Computed values

| crystal | case | method | remark | ⁶⁷Zn quadrupolar coupling constant C_Q [MHz] |
|---|---|---|---|---|
| amorphous InGaZnO4 generated with a cooling rate of 3 K/ps | Zn atom (bonded to 4 O; 2.56 Å from the defect) at interstitial H (charge -1; as a hydroxyl; nearest metals In at 2.5 Å, Zn at 2.6 Å, In at 2.6 Å, Ga at 2.8 Å and Zn at 2.8 Å) | HSE06 on r²SCAN geometries | such values missed their lab check; a learned potential made the glass; it may ionize in a larger cell; metals trap two of the electrons, and in HSE06 such forms are almost never as stable as charge +1 | -13.3 |